{"formula": "CuScAs₂O₇", "sg": "No. 5", "xc": "r2SCAN meta-GGA", "electronic dielectric constant": 4.21, "phonon contribution to the static permittivity": 8.80, "index of refraction": 2.05, "n_max − n_min": 0.237, "below-bandgap Fresnel reflectance": 0.119, "electronic polarizability [Å³ per formula unit]": 17.1}
{"formula": "La₃WO₆(BO₃)", "sg": "No. 173", "xc": "r2SCAN meta-GGA", "electronic dielectric constant": 4.21, "phonon contribution to the static permittivity": 14.3, "index of refraction": 2.05, "n_max − n_min": 0.023, "below-bandgap Fresnel reflectance": 0.119, "electronic polarizability [Å³ per formula unit]": 23.4}
{"formula": "In(NH₃)(NH₂)F₂", "sg": "No. 14", "xc": "HSE06 hybrid DFT", "electronic dielectric constant": 2.53, "index of refraction": 1.59, "n_max − n_min": 0.046, "below-bandgap Fresnel reflectance": 0.052, "electronic polarizability [Å³ per formula unit]": 7.07}
{"formula": "β-sodium metaaluminate", "experiment": "refractive index 1.566 (at 589 nm)", "xc": "HSE06 hybrid DFT", "electronic dielectric constant": 2.43, "index of refraction": 1.56, "n_max − n_min": 0.012, "below-bandgap Fresnel reflectance": 0.048, "electronic polarizability [Å³ per formula unit]": 3.78}
{"formula": "Mg2B25", "sg": "P-4n2", "xc": "HSE06 hybrid DFT", "electronic dielectric constant": 8.62, "index of refraction": 2.94, "n_max − n_min": 0.150, "below-bandgap Fresnel reflectance": 0.242, "electronic polarizability [Å³ per formula unit]": 35.5}
{"formula": "CaMnGe", "sg": "P4/nmm", "xc": "r2SCAN+U and HSE06", "electronic dielectric constant": 14.4, "phonon contribution to the static permittivity": 8.02, "index of refraction": 3.79, "n_max − n_min": 0.324, "below-bandgap Fresnel reflectance": 0.339, "electronic polarizability [Å³ per formula unit]": 12.9}
{"formula": "Li₃Gd(BO₃)₂", "sg": "No. 14", "xc": "HSE06 hybrid DFT", "electronic dielectric constant": 2.75, "index of refraction": 1.66, "n_max − n_min": 0.066, "below-bandgap Fresnel reflectance": 0.061, "electronic polarizability [Å³ per formula unit]": 11.0}
{"formula": "BaCa₂Ge₃O₉", "sg": "No. 2", "xc": "HSE06 hybrid DFT", "electronic dielectric constant": 3.02, "index of refraction": 1.74, "n_max − n_min": 0.030, "below-bandgap Fresnel reflectance": 0.073, "electronic polarizability [Å³ per formula unit]": 20.6}
{"formula": "Dy₄Te₃S₄", "sg": "No. 12", "xc": "r2SCAN and r2SCAN+rVV10", "electronic dielectric constant": 7.75, "index of refraction": 2.78, "n_max − n_min": 0.384, "below-bandgap Fresnel reflectance": 0.222, "electronic polarizability [Å³ per formula unit]": 49.5, "highest polar LO phonon frequency [cm-1]": 328}
{"formula": "Sb2Te2Se", "sg": "R3m", "xc": "HSE06 hybrid DFT", "electronic dielectric constant": 29.4, "index of refraction": 5.42, "n_max − n_min": 1.489, "below-bandgap Fresnel reflectance": 0.474, "electronic polarizability [Å³ per formula unit]": 33.2}
{"formula": "calcite-type ScBO3", "sg": "R-3c", "experiment": "refractive index 1.78 (calcite type, along c)", "xc": "HSE06 hybrid DFT", "electronic dielectric constant": 3.40, "index of refraction": 1.84, "n_max − n_min": 0.082, "below-bandgap Fresnel reflectance": 0.088, "electronic polarizability [Å³ per formula unit]": 5.31}
{"formula": "Ba₃SeF₃", "sg": "No. 148", "xc": "r2SCAN and r2SCAN+rVV10", "electronic dielectric constant": 5.20, "phonon contribution to the static permittivity": 6.39, "index of refraction": 2.28, "n_max − n_min": 0.005, "below-bandgap Fresnel reflectance": 0.152, "electronic polarizability [Å³ per formula unit]": 26.8}
{"formula": "AuP₂O₆", "sg": "No. 15", "xc": "HSE06 hybrid DFT", "electronic dielectric constant": 2.83, "index of refraction": 1.68, "n_max − n_min": 0.240, "below-bandgap Fresnel reflectance": 0.065, "electronic polarizability [Å³ per formula unit]": 11.7}
{"formula": "aluminium niobate (AlNbO₄)", "sg": "No. 13", "xc": "HSE06 hybrid DFT", "electronic dielectric constant": 4.39, "index of refraction": 2.09, "n_max − n_min": 0.166, "below-bandgap Fresnel reflectance": 0.125, "electronic polarizability [Å³ per formula unit]": 7.62}
{"formula": "Cs₃TaS₄", "sg": "No. 62", "xc": "r2SCAN and r2SCAN+rVV10", "electronic dielectric constant": 3.48, "phonon contribution to the static permittivity": 3.58, "index of refraction": 1.87, "n_max − n_min": 0.016, "below-bandgap Fresnel reflectance": 0.091, "electronic polarizability [Å³ per formula unit]": 30.6}
{"formula": "LiHoSe2", "sg": "R-3m", "xc": "r2SCAN meta-GGA", "electronic dielectric constant": 6.06, "phonon contribution to the static permittivity": 12.9, "index of refraction": 2.46, "n_max − n_min": 0.228, "below-bandgap Fresnel reflectance": 0.178, "electronic polarizability [Å³ per formula unit]": 13.7}